Computed values

With DFT (r2SCAN), we obtain for monoclinic Ca<sub>2</sub>AgSi<sub>2</sub> (space group C2/m, No. 12) a mean Bader charge (Ca) of 1.37 e, a mean Bader charge (Ag) of -0.66 e and a mean Bader charge (Si) of -1.04 e.
Calculations on ScZr4 (space group Imma) with DFT (r2SCAN) yield a mean Bader charge (Sc) of 1.26 e and a mean Bader charge (Zr) of -0.32 e.
With DFT (r2SCAN), we obtain for orthorhombic RuAl<sub>6</sub> (space group Cmcm, No. 63) a mean Bader charge (Ru) of -5.43 e and a mean Bader charge (Al) of 0.91 e.
With DFT (r2SCAN), we obtain for UPt2Ge2 (space group P4/nmm) a mean Bader charge (U) of 1.72 e, a mean Bader charge (Pt) of -1.16 e and a mean Bader charge (Ge) of 0.30 e.
Calculations on FeRu (space group P4/mmm) with DFT (r2SCAN) yield a mean Bader charge (Fe) of 0.54 e and a mean Bader charge (Ru) of -0.54 e.
Calculations on K2Pu2HfTe6 (space group C2/m) with r2SCAN+rVV10 yield a mean Bader charge (K) of 0.80 e, a mean Bader charge (Pu) of 1.60 e, a mean Bader charge (Hf) of 1.90 e and a mean Bader charge (Te) of -1.12 e.
Calculations on tetragonal Ba<sub>2</sub>RhN (space group I-42d, No. 122) with r2SCAN+rVV10 yield a mean Bader charge (Ba) of 0.92 e, a mean Bader charge (Rh) of -0.53 e and a mean Bader charge (N) of -1.31 e.
With DFT (r2SCAN), we obtain for tetragonal ScAu<sub>2</sub>Zn<sub>2</sub> (space group I4/mmm, No. 139) a mean Bader charge (Sc) of 1.71 e, a mean Bader charge (Au) of -1.20 e and a mean Bader charge (Zn) of 0.34 e.
Calculations on Ba3Ag9Au2 (space group Immm) with DFT (r2SCAN) yield a mean Bader charge (Ba) of 1.29 e, a mean Bader charge (Ag) of -0.28 e and a mean Bader charge (Au) of -0.66 e.
Calculations on orthorhombic Li<sub>5</sub>Ba<sub>2</sub>As<sub>3</sub> (space group Cmc2<sub>1</sub>, No. 36) with DFT (r2SCAN) yield a mean Bader charge (Li) of 0.86 e, a mean Bader charge (Ba) of 1.26 e and a mean Bader charge (As) of -2.27 e.
Calculations on orthorhombic RbTlF<sub>2</sub> (space group Pmc2<sub>1</sub>, No. 26) with DFT (r2SCAN) yield a mean Bader charge (Rb) of 0.88 e, a mean Bader charge (Tl) of 0.80 e and a mean Bader charge (F) of -0.84 e.
Calculations on trigonal ordered BaCd<sub>0.5</sub>Zn<sub>0.5</sub>OSe (space group P3m1, No. 156) with DFT (r2SCAN) yield a mean Bader charge (Ba) of 1.52 e, a mean Bader charge (Cd) of 0.87 e, a mean Bader charge (Zn) of 0.93 e, a mean Bader charge (O) of -1.37 e and a mean Bader charge (Se) of -1.05 e.
Calculations on orthorhombic CuCoPdS<sub>4</sub> (space group Imma, No. 74) with DFT (r2SCAN) yield a mean Bader charge (Cu) of 0.60 e, a mean Bader charge (Co) of 0.83 e, a mean Bader charge (Pd) of 0.59 e and a mean Bader charge (S) of -0.51 e.
With r2SCAN+rVV10, we obtain for monoclinic Ba<sub>2</sub>GaAsO (space group P2<sub>1</sub>/m, No. 11) a mean Bader charge (Ba) of 1.35 e, a mean Bader charge (Ga) of 0.19 e, a mean Bader charge (As) of -1.50 e and a mean Bader charge (O) of -1.40 e.
With r2SCAN+U, we obtain for KCu4(AsO4)3 (space group C2/c) a mean Bader charge (K) of 0.85 e, a mean Bader charge (Cu) of 1.30 e, a mean Bader charge (As) of 2.82 e and a mean Bader charge (O) of -1.21 e.
Calculations on monoclinic Sr<sub>5</sub>Ca<sub>3</sub>MnFe<sub>7</sub>O<sub>24</sub> (space group Cm, No. 8) with r2SCAN+U yield a mean Bader charge (Sr) of 1.62 e, a mean Bader charge (Ca) of 1.64 e, a mean Bader charge (Mn) of 1.97 e, a mean Bader charge (Fe) of 1.97 e and a mean Bader charge (O) of -1.20 e.
With DFT (r2SCAN), we obtain for orthorhombic V<sub>3</sub>C (space group Cmcm, No. 63) a mean Bader charge (V) of 0.61 e and a mean Bader charge (C) of -1.82 e.
With DFT (r2SCAN), we obtain for orthorhombic Mg<sub>3</sub>PdSn (space group Pmma, No. 51) a mean Bader charge (Mg) of 1.47 e, a mean Bader charge (Pd) of -2.66 e and a mean Bader charge (Sn) of -1.76 e.
With DFT (r2SCAN), we obtain for hexagonal BaSr<sub>2</sub>Ga<sub>2</sub>Al<sub>3</sub> (space group P6<sub>3</sub>/mmc, No. 194) a mean Bader charge (Ba) of 1.16 e, a mean Bader charge (Sr) of 1.26 e, a mean Bader charge (Ga) of -1.72 e and a mean Bader charge (Al) of -0.07 e.
Calculations on monoclinic NaMo<sub>2</sub>(PO<sub>4</sub>)<sub>3</sub> (space group C2, No. 5) with r2SCAN+U yield a mean Bader charge (Na) of 0.91 e, a mean Bader charge (Mo) of 2.55 e, a mean Bader charge (P) of 3.91 e and a mean Bader charge (O) of -1.48 e.
Calculations on rhombohedral ordered Mg<sub>0.75</sub>Cd<sub>0.25</sub>I<sub>2</sub> (space group R-3m, No. 166) with r2SCAN+rVV10 yield a mean Bader charge (Mg) of 1.68 e, a mean Bader charge (Cd) of 0.90 e and a mean Bader charge (I) of -0.74 e.
With r2SCAN+U, we obtain for monoclinic In<sub>3</sub>NpBr<sub>6</sub> (space group P2<sub>1</sub>/c, No. 14) a mean Bader charge (In) of 0.76 e, a mean Bader charge (Np) of 1.98 e and a mean Bader charge (Br) of -0.71 e.
Calculations on rhombohedral Zr<sub>2</sub>CuZn<sub>16</sub> (space group R3m, No. 160) with DFT (r2SCAN) yield a mean Bader charge (Zr) of 1.47 e, a mean Bader charge (Cu) of -0.29 e and a mean Bader charge (Zn) of -0.17 e.
Calculations on Fe5Al2 (space group R-3m) with DFT (r2SCAN) yield a mean Bader charge (Fe) of -0.54 e and a mean Bader charge (Al) of 1.34 e.